With GGA-PBEsol, we obtain for Au substituting for Zr in monoclinic ZrO2 (P21/c) (1 in 8) a substitutional energy of 12.19 eV.

Calculations on Se_Nb in orthorhombic KNbO3 (substitution level 1/6) with LDA (remark: doubtful) yield a cell spin magnetic moment of 0.168 Bohr magnetons and a largest atomic spin magnetic moment of 0.036 Bohr magnetons.

With r²SCAN, we obtain for neutral Vac_Si in CoSi2Ti2 (P4/mbm) (simulation box of 30 atoms) a near-Fermi-level density of states (DOS, window half-width ≈ 0.4 eV) of 0.574 states/eV per atom.

Calculations on HfRu2Si2 (I4/mmm) with GGA-PBEsol yield a lowest optical phonon frequency at Γ (imaginary shown as negative) of 82.76 cm-1.

With r²SCAN, we obtain for the (1 0 0) surface plane of Pd2Sn2Y (P4/nmm) (4.4 Å thick film) a WF of 4.11 eV.

Calculations on the (1 0 1) surface plane of δ′-NTi2 (I41/amd) (14.9 Å thick film) with LDA yield a WF of 2.70 eV.

With BEEF-vdW, we obtain for Al_Ni in Fe2MnNi (P4mm) (substitution level 1/9) (remark: doubtful: it includes the strain energy of another functional's geometry) a substitutional energy of -2.01 eV.

With r²SCAN, we obtain for the (11-20) surface plane of Al3Cu2Ni2 (R3m) (4.0 Å thick film) a surface formation energy of 1.60 J m-2.

Calculations on Ge3Ta3Ti2 (P63/mcm) with LAK (remark: doubtful: a reported test of magnetic order or of stability may not show what is said of it) yield a near-Fermi-level density of states (DOS, window half-width ≈ 0.4 eV) of 0.693 states/eV per atom.

With LDA, we obtain for Cu_Ge in thortveitite-type Ge2O7Sc2 (substitution level 1/8) a cell spin magnetic moment of 1 Bohr magnetons and a largest atomic spin magnetic moment of 0.348 Bohr magnetons.

Calculations on neutral Vac_Ge in ordered Sn0.5Ge0.125Si0.375 (P1) (32-atom supercell, referenced to the pure elements) with GGA-PBEsol yield a defect formation energy of 0.87 eV.

With HISS, we obtain for the (1 0 0) surface plane of AlGa2Mn3 (Cmmm) (7.6 Å thick film) a computed energy gap of 0.00 eV.

Calculations on Ru_Al in chalcopyrite AlCuSe2 (substitution level 1/10) with GGA-PBEsol yield a substitutional energy of 3.36 eV.

With LDA, we obtain for Hg_In in InLiO6Pb2 (R3) (substitution level 1/4) (remark: doubtful: a missing or small moment may come from starting with too little spin, or none) a cell spin magnetic moment of 0.000 Bohr magnetons and a largest atomic spin magnetic moment of 0.000 Bohr magnetons.

Calculations on the (1 0 0) surface plane of AgBaGaMg2 (I4mm) (7.0 Å thick film) with GGA-PBEsol yield an average nearest-neighbor distance of 2.832 Å, a film thickness (nucleus to nucleus) of 4.546 Å and a minimum nearest-neighbour distance of 2.557 Å.

With N12, we obtain for Zr_Ag (5-fold site) in Ag6O8SSi (I41/amd) (substitution level 1/12) (remark: doubtful: it includes the strain energy of another functional's geometry) a substitutional energy of -4.37 eV.

Calculations on Hf_Sc in AlLu2O6Sc (R3) (substitution level 1/4) with r²SCAN yield a cell spin magnetic moment of 1 Bohr magnetons and a largest atomic spin magnetic moment of 0.106 Bohr magnetons.

Calculations on Se_Br (site 2 of 2) in Br4Cs5H (Fmmm) (substitution level 1/12) with r²SCAN (remark: doubtful: the cells may differ in a second way, such as a distortion that only some of them made, so their differences needn't come from the stated change) yield a mean dopant-site bond length (CN = 6) of 3.612 Å.

With r²SCAN+rVV10, we obtain for the (1 0 0) surface plane of Cu2FePt (I-4m2) (7.4 Å thick film) a near-Fermi-level density of states (DOS, window half-width ≈ 0.2 eV) of 0.627 states/eV per atom, a spin polarisation in the vicinity of the Fermi level of -54.50 % and a largest atomic spin magnetic moment of 3.442 Bohr magnetons.

Calculations on Sc_Ti in AlCTi2 MAX phase (P63/mmc) (Sc doping level: 6.25%) with r²SCAN+D3(BJ)-ATM yield a near-Fermi-level density of states (DOS, window half-width ≈ 0.4 eV) of 0.381 states/eV per atom.

Calculations on a neutral Sc vacancy in ScZnCrO4 (Imma) (28-atom cell) with r²SCAN+rVV10 (remark: doubtful) yield a cell spin magnetic moment of 0.145 Bohr magnetons and a largest atomic spin magnetic moment of 1.975 Bohr magnetons.

With r²SCAN+D3(BJ), we obtain for I3Pu (Cmcm) an average volume per atom of 37.5 Å3/atom.

Calculations on the (1 0 0) surface plane of CSb2Sc2Y2 (I4/mmm) (11.1 Å thick film) with r²SCAN yield a near-Fermi-level density of states (DOS, window half-width ≈ 0.2 eV) of 0.845 states/eV per atom.

With HSE06, we obtain for I5K2Mn (I4mm) a computed maximum gap around the Fermi energy of 2.224 eV, a computed electronic gap between occupied and empty levels of 0.656 eV and a largest atomic spin magnetic moment of 4.190 Bohr magnetons.

Calculations on a (110)-oriented film of AuCaInMg (slab thickness of about 12 Å, indexed in the ordered cell, In atoms nearest the surface replaced with Al) with HSE12s yield a near-Fermi-level density of states (DOS, window half-width ≈ 0.2 eV) of 0.430 states/eV per atom.

With DD-r²SCANH, we obtain for neutral Vac_Li in LiO6ScTi2 (Pmc21) (simulation box of 40 atoms) a computed electronic gap between occupied and empty levels of 2.521 eV, a cell spin magnetic moment of 1 Bohr magnetons and a largest atomic spin magnetic moment of 0.425 Bohr magnetons.

Calculations on Ge substituting for Ti in C15 TiCo2 (Fd-3m) (25% Ge) with r²SCAN yield a lattice parameter along the a axis of 6.559 Å, a mean dopant-site bond length (CN = 16) of 2.743 Å and a change in cell volume per atom of -0.874 %.

With HSE06, we obtain for the (11-20) surface plane of AsBNb2 (P63/mmc) (6.7 Å thick film) a WF of 4.24 eV.

Calculations on Be3Mg3NiO8 (C2/m) with GGA-PBEsol yield an average volume per atom of 8.2 Å3/atom.

With MS0, we obtain for Ag4Au4Pd (I4/mmm) a computed energy gap of 0.00 eV.

With r²SCAN, we obtain for CdIn3Mg2Sc6 (C2/m) a near-Fermi-level density of states (DOS, window half-width ≈ 0.4 eV) of 0.797 states/eV per atom, a GH of 40.38 GPa, a VRH-averaged elastic modulus E of 100.6 GPa, a ν (Hill average) of 0.246, a longitudinal sound velocity vl (polycrystalline) of 4.992 km/s and an isotropic aggregate VS of 2.898 km/s.

Calculations on CaCu4In8 (C2/m) with GGA-PBEsol yield a near-Fermi-level density of states (DOS, window half-width ≈ 0.4 eV) of 0.332 states/eV per atom.